First-principles data

At the r2SCAN level, NaSnS2 in R-3m, rhombohedral shows an average volume of sodium atoms by Bader partitioning of 9.3 Å^3, an average volume of tin atoms by Bader partitioning of 17.9 Å^3 and an average volume of sulfur atoms by Bader partitioning of 30.4 Å^3.
According to r2SCAN, PdTeSe in P21/m, monoclinic has an average volume of palladium atoms by Bader partitioning of 17.3 Å^3, an average volume of tellurium atoms by Bader partitioning of 26.7 Å^3 and an average volume of selenium atoms by Bader partitioning of 24.2 Å^3.